Calculated properties

Crystal	Symmetry	Method	Remark	Total energy minus that of the Cm configuration in which 0% of pairs are unlike [meV/atom]
triclinic Ge₅SSe₂Te₂	P1	WC	doubtful: it includes the strain energy of another functional's geometry	-0.347